DFT results

| Formula | Case | Method | Remark | Result |
|---|---|---|---|---|
| N2H4* dissociation to NH2NH* and H* on the PhEt-covered Mo(110) surface (1.7 PhEt/nm²) | 1.75 nm² cell, PhEt: ethylbenzene | harmonic transition-state theory on r²SCAN+rVV10//rev-vdW-DF2 | the same calculation in rev-vdW-DF2 missed its lab check on clean surfaces' barriers; the search may have missed a lower arrangement of the layer | log10 of the forward rate constant in s⁻¹ at 200 °C 10.2; log10 of the forward rate constant in s⁻¹ at 300 °C 10.7; log10 of the forward rate constant in s⁻¹ at 400 °C 11.1; log10 of the reverse reaction rate per site in s⁻¹ at unit coverages and 300 °C -3.7 |
| SiBrI3(a) → SiBrI2(a) + I(a) on the Si-terminated (112) face of the tetragonal polymorph of WSi2 | - | harmonic transition-state theory on r²SCAN+rVV10//rev-vdW-DF2 | the same calculation in rev-vdW-DF2 missed its lab check on barriers | log10 of the reverse reaction rate per site in s⁻¹ at unit coverages and 300 °C 7.5; log10 of the reactive sticking coefficient at 300 °C 0.0 |
| aqueous reaction Si(OH)2F-NHSiH3 + F⁻ (Si–N cleavage, SiN_x cluster model) | 3 additional explicit water molecules, 1 M etchant, associative mechanism | ωB97M-V/SMD//B3LYP-D4 | this method missed its lab check | G_rel of the product complex (25 °C, reference: infinitely separated reactants) -23.5 kJ mol⁻¹ |
| tetragonal ZrO2:Al,V (P42/nmc, 6.25% Al and 6.25% V relative to all cations) | zero stress, one Zr28Al2V2O64 special quasirandom structure (SQS) | DFT-r2SCAN | the same calculation in r2SCAN+rVV10 missed its lab check; the tetragonal cell is distorted, and is tetragonal only on average | ⟨ε^S⟩, static relative permittivity 32.0; smallest principal component of the clamped static dielectric tensor 20.1; ε2^S (static, ε1^S ≤ ε2^S ≤ ε3^S, principal values) 36.3; highest principal static k value at fixed strain 39.5 |
| AlN(10-10), with one F on each top Al and one H on each top N | surface Al atom (bonded to F and 3 N; 1.6 Å below the surface's top heavy atom; one of 6 alike) | PBEsol ΔSCF on r²SCAN+rVV10 geometries | its lab check passed, but had no case like this; its calibration, in a metal, may not carry over | Al 2p3/2 core ionization energy (vacuum-level reference, calibrated using one measured peak) 80.08 eV |
| bare W(110) slab | surface W atom (bonded to 10 W, and to 2 C of the adsorbate; 0.1 Å below the adsorbate-free surface's top heavy atom) beside intact adsorbed Mo(CO)6, coverage = 0.88/nm2 | PBEsol ΔSCF on r²SCAN+rVV10 geometries | its lab check passed, but had no case like this; at best metastable, as a reacted form is lower | BE(W 4f7/2) relative to the Fermi edge with single-line experimental calibration 30.98 eV; W 4f7/2 binding energy shift relative to the substrate peak -0.41 eV |
| gaseous ZnMe2(PMe3) | name: dimethyl(trimethylphosphine)zinc | binary-encounter-Bethe (BEB) theory on Hartree-Fock orbitals with an ωB97M-V threshold | not checked against measurements | Maxwellian electron-impact ionization rate coefficient at Te = 2 eV 8.7e-16 m³/s; Maxwellian electron-impact ionization rate coefficient at Te = 3 eV 5.6e-15 m³/s; Maxwellian electron-impact ionization rate coefficient at Te = 5 eV 3.1e-14 m³/s; Maxwellian electron-impact ionization rate coefficient at Te = 10 eV 1.5e-13 m³/s |
| (3-aminopropyl)triethoxysilane adsorbed on bare Cu(111) | undissociated, 0.67 molecules/nm² | r²SCAN+rVV10 | - | slab deformation energy 0.10 eV; adsorbate distortion energy 0.12 eV; interaction term of the adsorption energy, with adsorbate and surface in their deformed geometries -2.07 eV; nonlocal correlation contribution to the adsorption energy (dispersion) -0.85 eV |
| hydroxylated monoclinic HfO2(-111) surface (2.3 terminal OH/nm², 2.3 bridging OH/nm²) | surface O atom (bonded to H and 2 Hf; 0.3 Å below the adsorbate-free surface's top heavy atom) beside intact adsorbed O3, coverage = 0.76/nm2 | r²SCAN+rVV10 | - | d(O–H) 0.96 Å; length of the shortest oxygen–hafnium bond 2.19 Å; longest O–Hf bond length 2.29 Å |
| isolated He⁰–Nb⁰ atom pair | pair energy minus the sum of the isolated-atom energies, lowest state found | scalar-relativistic Hartree-Fock | not checked against measurements | interaction energy at a separation of 0.07 Å 9748.8 eV; interaction energy at a separation of 0.1 Å 5698.1 eV; interaction energy at a separation of 0.125 Å 3948.1 eV; interaction energy at a separation of 0.15 Å 2861.1 eV; interaction energy at a separation of 0.2 Å 1663.6 eV; interaction energy at a separation of 0.25 Å 1076.3 eV |
| GaN(0001) with 0.75 ML OH + 0.25 ML H2O on the surface Ga atoms | reaction O-H* + SiMe3(NMe2) → O-SiMe3* + HNMe2 (SiMe3(NMe2) = (dimethylamino)trimethylsilane), 1.05 nm² surface unit cell | HSE06-D3(BJ)//r²SCAN+rVV10 | not checked against measurements; the polar slab has an unscreened field; the slab has a lower form | E(adsorbed products) − E(separated reactants) -0.97 eV; ΔE, separated reactants → separated products -0.66 eV; product desorption energy 0.31 eV |
| the gas-phase reaction SbBr2 → SbBr + Br | - | a collision-limit estimate on ωB97M(2)//PBE0-D3(BJ) | not checked against measurements | log10 of an upper bound on the high-pressure rate constant in s⁻¹ at 200 °C -13.4; log10 of an upper bound on the high-pressure rate constant in s⁻¹ at 300 °C -8.3; log10 of an upper bound on the high-pressure rate constant in s⁻¹ at 400 °C -4.8 |